diamond cubic Si (Fd-3m), C on Si's site next to interstitial Cr, charge 0, spin 2, about Cs symmetry, nucleus: Si with 1 C at 1.94 Å, 3 Si at 2.33 to 2.48 Å and 1 Cr at 2.56 Å, 2.56 Å from the atom with the most spin, mean of 2 alike by DD-PBE0 on HSE06 geometries => net spin on the atom (in its Voronoi cell) 0.043 electrons